DFT results

Crystal  Symmetry  Case  Functional  Surface energy [J/m²]
ZrLiSiP (1 0 0) surface  P4/nmm  5.3 Å film  PET-OMat-S (machine-learned potential)  1.73